Computed values

* gaseous SbH(NEtMe)2, name: bis(ethylmethylamido)hydridoantimony: ωB97X-D3(BJ) Sb-H distance (center to ligand) 1.708 Å, Sb-N distance (center to ligand) 2.017 Å, smallest H-Sb-N angle 91 degrees, largest H-Sb-N angle 92 degrees, N-Sb-N angle 106 degrees